DFT results

Calculations on the reaction Hf(N(CH3)2)2(NH2)* + H* → Hf(N(CH3)2)(NH2)* + HN(CH3)2* on Hf/N-terminated HfN(100) with harmonic transition-state theory on optB88-vdW//rev-vdW-DF2 (remark: the same calculation in rev-vdW-DF2 missed its lab check on barriers; the program warned about an electronic state; a lower minimum lies just before the saddle; only an estimate, as no saddle converged) yield a log10 of the forward rate constant in s⁻¹ (200 °C, per site at unit coverages) of -4.3, a log10 of the forward rate constant in s⁻¹ (300 °C, per site at unit coverages) of -1.0 and a log10 of the forward rate constant in s⁻¹ (400 °C, per site at unit coverages) of 1.3.
Calculations on the reaction Ti(N(CH3)2)3(Cp)* → Ti(cyclo[CCHCHCHCH])(N(CH3)2)3* + H* on Si-terminated C49-TiSi2(021) (axes a < c < b) with harmonic transition-state theory on optB88-vdW//rev-vdW-DF2 (remark: the same calculation in rev-vdW-DF2 missed its lab check on barriers) yield a log10 of the forward rate constant in s⁻¹ (200 °C) of 4.2, a log10 of the forward rate constant in s⁻¹ (300 °C) of 5.7, a log10 of the forward rate constant in s⁻¹ (400 °C) of 6.7, a log10 of the backward rate constant in s⁻¹ (300 °C, per site at unit coverages) of 3.0 and a log10 of the reaction probability per collision from the gas (300 °C) of -4.0.
Calculations on the reaction SiH2Br2* → SiH2Br* + Br* on Si-terminated tetragonal WSi2(112) with harmonic transition-state theory on RPBE//rev-vdW-DF2 (remark: the reactant is unbound in this method, so this means little) yield a log10 of the forward rate constant in s⁻¹ (200 °C) of 9.7, a log10 of the forward rate constant in s⁻¹ (300 °C) of 10.1 and a log10 of the forward rate constant in s⁻¹ (400 °C) of 10.4.
With harmonic transition-state theory on rev-vdW-DF2, we obtain for cleavage of iodine from surface-bound Al(CH$_{3}$)ClI, with Al(CH$_{3}$)Cl and I both staying adsorbed, on θ-CuAl$_{2}$(001) terminated by aluminum (remark: this method missed its lab check on barriers) a log10 of the forward rate constant in s⁻¹ (200 °C) of 10.9, a log10 of the forward rate constant in s⁻¹ (300 °C) of 11.2, a log10 of the forward rate constant in s⁻¹ (400 °C) of 11.5, a log10 of the backward rate constant in s⁻¹ (300 °C, per site at unit coverages) of 11.5 and a log10 of the reaction probability per collision from the gas (300 °C) of 0.0.
With harmonic transition-state theory on r²SCAN+rVV10//rev-vdW-DF2, we obtain for the decomposition of surface-bound CHOH to surface-bound COH and hydrogen adatom on Ru(0001) (remark: the same calculation in rev-vdW-DF2 missed its lab check on barriers; the saddle is mainly another motion than the bond's breaking) a log10 of the forward rate constant in s⁻¹ (200 °C) of 12.1, a log10 of the forward rate constant in s⁻¹ (300 °C) of 12.3, a log10 of the forward rate constant in s⁻¹ (400 °C) of 12.4 and a log10 of the backward rate constant in s⁻¹ (300 °C, per site at unit coverages) of 1.8.
With harmonic transition-state theory on optB88-vdW//rev-vdW-DF2, we obtain for HCl(a) → Cl(a) + H(a) on the Mo(110) surface predosed with nitrogen to a coverage of 8.0 atoms/nm² (supercell area of 1.12 nm²) (remark: the same calculation in rev-vdW-DF2 missed its lab check on clean surfaces' barriers; an adsorbed state may be short-lived) a log10 of the forward rate constant in s⁻¹ (200 °C) of 5.8, a log10 of the forward rate constant in s⁻¹ (300 °C) of 6.9 and a log10 of the forward rate constant in s⁻¹ (400 °C) of 7.7.
Calculations on the reaction Mo(NH)Br* → Mo(HBr)N* on Mo/N-terminated β-Mo2N(001) with harmonic transition-state theory on r²SCAN+rVV10//rev-vdW-DF2 (remark: the same calculation in rev-vdW-DF2 missed its lab check on barriers; a lower path, on which other bonds change too, may exist; only an estimate, as no saddle converged) yield a log10 of the forward rate constant in s⁻¹ (200 °C) of -16.4, a log10 of the forward rate constant in s⁻¹ (300 °C) of -11.1, a log10 of the forward rate constant in s⁻¹ (400 °C) of -7.4 and a log10 of the backward rate constant in s⁻¹ (300 °C) of 10.1.
Calculations on the surface step Rh(CH$_{3}$C(O)CHC(CH$_{2}$)O)(CO)$_{2}$* → Rh(CO)$_{2}$* + CH$_{3}$C(O)CHC(CH$_{2}$)O* on the Rh(211) surface with harmonic transition-state theory on r²SCAN+rVV10//rev-vdW-DF2 (remark: the same calculation in rev-vdW-DF2 missed its lab check on barriers; an earlier saddle may be higher; the slab's lower magnetic state isn't used) yield a log10 of the forward rate constant in s⁻¹ (200 °C) of 5.0, a log10 of the forward rate constant in s⁻¹ (300 °C) of 6.2, a log10 of the forward rate constant in s⁻¹ (400 °C) of 7.1 and a log10 of the backward rate constant in s⁻¹ (300 °C, per site at unit coverages) of 4.5.
Calculations on the reaction BO* → B* + O* on Co/Si-terminated CoSi(100) with harmonic transition-state theory on RPBE//rev-vdW-DF2 yield a log10 of the forward rate constant in s⁻¹ (200 °C) of -4.7, a log10 of the forward rate constant in s⁻¹ (300 °C) of -1.6, a log10 of the forward rate constant in s⁻¹ (400 °C) of 0.5 and a log10 of the backward rate constant in s⁻¹ (300 °C, per site at unit coverages) of 12.3.
With harmonic transition-state theory on optB88-vdW//rev-vdW-DF2, we obtain for the reaction CNH2* → NH2* + C* on Ni-terminated δ-Ni2Si(100) (axes b < a < c) (remark: the same calculation in rev-vdW-DF2 missed its lab check on barriers; the surface itself rearranges) a log10 of the forward rate constant in s⁻¹ (200 °C) of 1.0, a log10 of the forward rate constant in s⁻¹ (300 °C) of 3.1, a log10 of the forward rate constant in s⁻¹ (400 °C) of 4.6 and a log10 of the backward rate constant in s⁻¹ (300 °C, per site at unit coverages) of 2.5.
With harmonic transition-state theory on optB88-vdW//rev-vdW-DF2, we obtain for the dissociation of adsorbed COOH into adsorbed CO$_{2}$ and H on the Al/Ir-terminated IrAl(110) surface (remark: the same calculation in rev-vdW-DF2 missed its lab check on barriers) a log10 of the forward rate constant in s⁻¹ (200 °C) of 5.7, a log10 of the forward rate constant in s⁻¹ (300 °C) of 7.0, a log10 of the forward rate constant in s⁻¹ (400 °C) of 7.9 and a log10 of the backward rate constant in s⁻¹ (300 °C, per site at unit coverages) of 5.8.
Calculations on the reaction Ni(CH2CHCH2)(Cp)* → Ni(CH2CHCH2)* + (Cp)* on Ni/Si-terminated NiSi(111) precovered with 13.0 Si per nm² (supercell area of 1.16 nm²) with harmonic transition-state theory on rev-vdW-DF2 (remark: this method missed its lab check on clean surfaces' barriers; DFT didn't follow the whole path) yield a log10 of the forward rate constant in s⁻¹ (200 °C) of 5.5, a log10 of the forward rate constant in s⁻¹ (300 °C) of 7.0, a log10 of the forward rate constant in s⁻¹ (400 °C) of 8.0, a log10 of the backward rate constant in s⁻¹ (300 °C, per site at unit coverages) of -10.5 and a log10 of the reaction probability per collision from the gas (300 °C) of -5.8.
With harmonic transition-state theory on r²SCAN+rVV10//rev-vdW-DF2, we obtain for scission of surface-bound CH$_{2}$C(O)CC(CH)O into surface-bound CH$_{2}$C(O)CCO and CH on Ir(211) (remark: the same calculation in rev-vdW-DF2 missed its lab check on barriers) a log10 of the forward rate constant in s⁻¹ (200 °C) of -0.2, a log10 of the forward rate constant in s⁻¹ (300 °C) of 2.3, a log10 of the forward rate constant in s⁻¹ (400 °C) of 4.1 and a log10 of the backward rate constant in s⁻¹ (300 °C, per site at unit coverages) of 0.7.
With harmonic transition-state theory on RPBE//rev-vdW-DF2, we obtain for N$_{2}$_ads → 2 N_ads on MoSi$_{2}$(112) (tetragonal, Si-terminated, N precoverage 9.7 nm⁻²) (supercell area of 1.24 nm²) (remark: the surface itself rearranges; the layer has a lower arrangement that the search missed; may include a further rebuilding of the surface; the reactant is unbound in this method, so this means little) a log10 of the forward rate constant in s⁻¹ (200 °C) of -7.4, a log10 of the forward rate constant in s⁻¹ (300 °C) of -4.6 and a log10 of the forward rate constant in s⁻¹ (400 °C) of -2.6.
Calculations on the reaction CH$_{3}$CH(CH$_{2}$)CH$_{3}$(a) → CH$_{3}$C(CH$_{2}$)CH$_{3}$(a) + H(a) on Al-terminated γ-TiAl(110) with harmonic transition-state theory on rev-vdW-DF2 (remark: this method missed its lab check on barriers) yield a log10 of the forward rate constant in s⁻¹ (200 °C) of 4.7, a log10 of the forward rate constant in s⁻¹ (300 °C) of 6.1, a log10 of the forward rate constant in s⁻¹ (400 °C) of 7.1 and a log10 of the backward rate constant in s⁻¹ (300 °C, per site at unit coverages) of 3.1.
Calculations on the decomposition of surface-bound CH$_{2}$CHCH$_{2}$O to surface-bound CH$_{2}$CHCHO and hydrogen adatom on Cu(111) with harmonic transition-state theory on rev-vdW-DF2 (remark: this method missed its lab check on barriers) yield a log10 of the forward rate constant in s⁻¹ (200 °C) of 5.3, a log10 of the forward rate constant in s⁻¹ (300 °C) of 6.7, a log10 of the forward rate constant in s⁻¹ (400 °C) of 7.6 and a log10 of the backward rate constant in s⁻¹ (300 °C, per site at unit coverages) of 7.1.
With harmonic transition-state theory on RPBE//rev-vdW-DF2, we obtain for *Al(CH$_{3}$CH(CH$_{2}$)CH$_{3}$)3F + *TaF$_{4}$ → *Al(CH$_{3}$CH(CH$_{2}$)CH$_{3}$)2F + *Ta(CH$_{3}$CH(CH$_{2}$)CH$_{3}$)F$_{4}$ over Al$_{3}$Ta(110) (Al-terminated) (remark: the barrier may be too low, as DFT didn't follow the whole path) a log10 of the forward rate constant in s⁻¹ (200 °C, per site at unit coverages) of -4.3, a log10 of the forward rate constant in s⁻¹ (300 °C, per site at unit coverages) of -1.5, a log10 of the forward rate constant in s⁻¹ (400 °C, per site at unit coverages) of 0.6 and a log10 of the backward rate constant in s⁻¹ (300 °C, per site at unit coverages) of 0.1.
Calculations on the reaction Al(iPr-amd)(CH3)2* → Al(iPr-amd)(CH3)* + CH3* on Al/Ni-terminated NiAl(110) (iPr-amd: N,N'-diisopropylacetamidinate) with harmonic transition-state theory on rev-vdW-DF2 (remark: this method missed its lab check on barriers) yield a log10 of the forward rate constant in s⁻¹ (200 °C) of 9.3, a log10 of the forward rate constant in s⁻¹ (300 °C) of 9.4, a log10 of the forward rate constant in s⁻¹ (400 °C) of 9.5, a log10 of the backward rate constant in s⁻¹ (300 °C, per site at unit coverages) of 8.1 and a log10 of the reaction probability per collision from the gas (300 °C) of -2.2.
Calculations on the reaction Al(acac)I* → Al(acac)* + I* on Al/Rh-terminated RhAl(110) (acac: acetylacetonate) with harmonic transition-state theory on r²SCAN+rVV10//rev-vdW-DF2 (remark: the same calculation in rev-vdW-DF2 missed its lab check on barriers; a pose with a barely broken bond is lower; an earlier saddle may be higher) yield a log10 of the forward rate constant in s⁻¹ (200 °C) of 13.0, a log10 of the forward rate constant in s⁻¹ (300 °C) of 13.1 and a log10 of the forward rate constant in s⁻¹ (400 °C) of 13.0.
Calculations on the Langmuir–Hinshelwood step SiCl* + H* → HCl* + Si* on Si-terminated Mo$_{3}$Si(110) with harmonic transition-state theory on r²SCAN+rVV10//rev-vdW-DF2 (remark: the same calculation in rev-vdW-DF2 missed its lab check on barriers; only an estimate, as no saddle converged) yield a log10 of the forward rate constant in s⁻¹ (200 °C, per site at unit coverages) of 0.8, a log10 of the forward rate constant in s⁻¹ (300 °C, per site at unit coverages) of 3.1, a log10 of the forward rate constant in s⁻¹ (400 °C, per site at unit coverages) of 4.7 and a log10 of the backward rate constant in s⁻¹ (300 °C, per site at unit coverages) of 9.0.
Calculations on the carbon-depositing step CH$_{2}$C* → CH$_{2}$* + C* on mixed aluminum/cobalt-terminated CoAl(110) with harmonic transition-state theory on RPBE//rev-vdW-DF2 yield a log10 of the forward rate constant in s⁻¹ (200 °C) of -9.0, a log10 of the forward rate constant in s⁻¹ (300 °C) of -5.1 and a log10 of the forward rate constant in s⁻¹ (400 °C) of -2.5.
Calculations on the reaction Ni(dmap)* → Ni(CH3N(CH2)CH2CH(CH3)O)* + H* on Ni(111) (dmap: 1-dimethylamino-2-propoxide) with harmonic transition-state theory on optB88-vdW//rev-vdW-DF2 (remark: the same calculation in rev-vdW-DF2 missed its lab check on barriers) yield a log10 of the forward rate constant in s⁻¹ (200 °C) of 0.5, a log10 of the forward rate constant in s⁻¹ (300 °C) of 2.6, a log10 of the forward rate constant in s⁻¹ (400 °C) of 4.1 and a log10 of the backward rate constant in s⁻¹ (300 °C, per site at unit coverages) of 3.0.
Calculations on the dissociation of adsorbed AlBr$_{3}$ into adsorbed AlBr$_{2}$ and Br on the Al/Sc-terminated Al$_{3}$Sc(111) surface with harmonic transition-state theory on RPBE//rev-vdW-DF2 yield a log10 of the forward rate constant in s⁻¹ (200 °C) of 11.3, a log10 of the forward rate constant in s⁻¹ (300 °C) of 11.6, a log10 of the forward rate constant in s⁻¹ (400 °C) of 11.7, a log10 of the backward rate constant in s⁻¹ (300 °C, per site at unit coverages) of 9.5 and a log10 of the reaction probability per collision from the gas (300 °C) of 0.0.